DFT results

| Compound | Symmetry | Case | Theory | Result |
|---|---|---|---|---|
| SnPdAuIn | P3m1 | (11-20) face, 8.4 Å film | GGA-PBEsol | calculated band-gap energy 0.00 eV |
| ordered Sn0.25Si0.75 | C2/m | (100) face, 13.2 Å film, hydrogen-capped | HSE06@PBE | electron affinity 3.51 eV |
| ordered YAl0.5Ga0.5O3 | R-3 | - | GGA-PBEsol | mean electronic dielectric constant ε_∞ 4.419; directionally averaged long-wavelength refractive index 2.102; n_e − n_o -0.069 |
| Al2GaN3 | R3 | - | GGA-PBE | a-axis lattice constant 5.467 Å; c 15.31 Å |